| compound | space group | method | result |
|---|---|---|---|
| BaPd$_2$Sr$_2$ | P4/mbm | DFT-r2SCAN | average atomic basin volume of barium from Bader analysis 36.9 Å³; average atomic basin volume of strontium from Bader analysis 22.6 Å³; average atomic basin volume of palladium from Bader analysis 37.4 Å³ |
| Br$_6$HgNpPb | P$\bar{3}$1c | r2SCAN+rVV10 | average atomic basin volume of lead from Bader analysis 25.8 Å³; average atomic basin volume of mercury from Bader analysis 41.2 Å³; average atomic basin volume of neptunium from Bader analysis 19.9 Å³; average atomic basin volume of bromine from Bader analysis 41.3 Å³ |
| AuLaRh | P2$_1$/c | DFT-r2SCAN | average atomic basin volume of lanthanum from Bader analysis 21.3 Å³; average atomic basin volume of rhodium from Bader analysis 21.1 Å³; average atomic basin volume of gold from Bader analysis 23.5 Å³ |
| ordered Sr$_{0.5}$Ca$_{0.5}$Pd$_5$ | Pmmm | DFT-r2SCAN | average atomic basin volume of strontium from Bader analysis 17.7 Å³; average atomic basin volume of calcium from Bader analysis 13.8 Å³; average atomic basin volume of palladium from Bader analysis 18.7 Å³ |
| CaLa2Rh | R-3m | DFT-r2SCAN | average atomic basin volume of calcium from Bader analysis 46.5 Å³; average atomic basin volume of lanthanum from Bader analysis 35.1 Å³; average atomic basin volume of rhodium from Bader analysis 30.7 Å³ |
| AmCr$_2$O$_{14}$P$_4$ | P$\bar{1}$ | r2SCAN+U | average atomic basin volume of chromium from Bader analysis 7.6 Å³; average atomic basin volume of americium from Bader analysis 22.6 Å³; average atomic basin volume of phosphorus from Bader analysis 2.8 Å³; average atomic basin volume of oxygen from Bader analysis 14.7 Å³ |
| double perovskite strontium ferromolybdate | I4/m | r2SCAN+U | average atomic basin volume of strontium from Bader analysis 15.7 Å³; average atomic basin volume of iron from Bader analysis 7.4 Å³; average atomic basin volume of molybdenum from Bader analysis 9.0 Å³; average atomic basin volume of oxygen from Bader analysis 12.6 Å³ |
| InPaRu | C2/m | DFT-r2SCAN | average atomic basin volume of protactinium from Bader analysis 22.6 Å³; average atomic basin volume of ruthenium from Bader analysis 21.3 Å³; average atomic basin volume of indium from Bader analysis 22.3 Å³ |
| Yb2PtGe6 | Amm2 | DFT-r2SCAN | average atomic basin volume of ytterbium from Bader analysis 16.0 Å³; average atomic basin volume of platinum from Bader analysis 23.0 Å³; average atomic basin volume of germanium from Bader analysis 21.1 Å³ |
| Cu$_2$Nb$_3$Se$_6$ | Cmc2$_1$ | DFT-r2SCAN | average atomic basin volume of copper from Bader analysis 14.4 Å³; average atomic basin volume of niobium from Bader analysis 14.6 Å³; average atomic basin volume of selenium from Bader analysis 24.5 Å³ |
| CrN$_2$Zn | Pna2$_1$ | DFT-r2SCAN | average atomic basin volume of zinc from Bader analysis 10.5 Å³; average atomic basin volume of chromium from Bader analysis 8.5 Å³; average atomic basin volume of nitrogen from Bader analysis 13.0 Å³ |
| InPt$_5$Sc$_6$ | Cmmm | DFT-r2SCAN | average atomic basin volume of scandium from Bader analysis 10.5 Å³; average atomic basin volume of platinum from Bader analysis 27.1 Å³; average atomic basin volume of indium from Bader analysis 22.5 Å³ |
| Pt$_3$Sc$_3$Zn | Cmcm | DFT-r2SCAN | average atomic basin volume of scandium from Bader analysis 11.1 Å³; average atomic basin volume of platinum from Bader analysis 27.0 Å³; average atomic basin volume of zinc from Bader analysis 14.6 Å³ |
| GeS$_4$Zn$_2$ | I$\bar{4}$2m | DFT-r2SCAN | average atomic basin volume of zinc from Bader analysis 13.2 Å³; average atomic basin volume of germanium from Bader analysis 12.8 Å³; average atomic basin volume of sulfur from Bader analysis 27.4 Å³ |
| HfMg$_2$Pt$_9$ | P4/mmm | DFT-r2SCAN | average atomic basin volume of magnesium from Bader analysis 5.0 Å³; average atomic basin volume of hafnium from Bader analysis 11.1 Å³; average atomic basin volume of platinum from Bader analysis 18.3 Å³ |
| La3Zn4Si4 | Immm | DFT-r2SCAN | average atomic basin volume of lanthanum from Bader analysis 22.7 Å³; average atomic basin volume of zinc from Bader analysis 17.1 Å³; average atomic basin volume of silicon from Bader analysis 22.3 Å³ |
| KTmSnCl6 | P312 | r2SCAN+rVV10 | average atomic basin volume of potassium from Bader analysis 21.8 Å³; average atomic basin volume of thulium from Bader analysis 13.8 Å³; average atomic basin volume of tin from Bader analysis 22.4 Å³; average atomic basin volume of chlorine from Bader analysis 35.4 Å³ |
| Cs$_4$Np$_3$Se$_8$Th | R$\bar{3}$m | r2SCAN+rVV10 | average atomic basin volume of cesium from Bader analysis 37.8 Å³; average atomic basin volume of thorium from Bader analysis 22.9 Å³; average atomic basin volume of neptunium from Bader analysis 22.9 Å³; average atomic basin volume of selenium from Bader analysis 37.1 Å³ |
| La$_3$SbTe$_2$ | P$\bar{3}$m1 | r2SCAN+rVV10 | average atomic basin volume of lanthanum from Bader analysis 24.7 Å³; average atomic basin volume of antimony from Bader analysis 43.9 Å³; average atomic basin volume of tellurium from Bader analysis 43.3 Å³ |
| Cs$_2$Mn$_3$Se$_4$ | Ibam | r2SCAN+rVV10 | average atomic basin volume of cesium from Bader analysis 36.0 Å³; average atomic basin volume of manganese from Bader analysis 14.6 Å³; average atomic basin volume of selenium from Bader analysis 36.1 Å³ |
| ordered YTe$_{0.8}$S$_{0.2}$ | I4/mmm | r2SCAN+rVV10 | average atomic basin volume of yttrium from Bader analysis 17.3 Å³; average atomic basin volume of tellurium from Bader analysis 39.3 Å³; average atomic basin volume of sulfur from Bader analysis 30.3 Å³ |
| Ga$_6$SnZn$_3$ | Cmc2$_1$ | DFT-r2SCAN | average atomic basin volume of zinc from Bader analysis 16.2 Å³; average atomic basin volume of gallium from Bader analysis 18.8 Å³; average atomic basin volume of tin from Bader analysis 25.8 Å³ |
| Ir$_2$La$_3$ | R$\bar{3}$c | DFT-r2SCAN | average atomic basin volume of lanthanum from Bader analysis 26.9 Å³; average atomic basin volume of iridium from Bader analysis 34.6 Å³ |
| La2Pt4AgSb3 | P-4m2 | DFT-r2SCAN | average atomic basin volume of lanthanum from Bader analysis 22.7 Å³; average atomic basin volume of platinum from Bader analysis 24.0 Å³; average atomic basin volume of silver from Bader analysis 18.6 Å³; average atomic basin volume of antimony from Bader analysis 21.4 Å³ |